interstitial C near the interface of SiO2 on the polar faces of 4H-SiC, 4.5 Å into the amorphous SiO2 from interface 2, the C face, (000-1), of 4H-SiC against SiO2, bonded to 1 O + 1 Si at charge +2, bonded to 1 O + 2 Si at charge -2 by r2SCAN meta-GGA (remark: one site in one model; includes a wider rearrangement of the stack; the same calculation in HSE06 missed its lab check) => transition level above valence band of 4H-SiC (+1/0) 0.20 eV